r²SCAN run on low-density amorphous InGaZnO₄ (5.24 g/cm³), 24 In atoms, defect-free, quenched sample 2 (remark: not checked against measurements; a learned potential made the glass) finished: standard deviation of the initial-state In 1s core-level shift across atoms = 0.25 eV, most negative initial-state In 1s XPS chemical shift from the mean binding energy = -0.57 eV, maximum initial-state In 1s CLS (site BE minus the atoms' mean BE) = 0.46 eV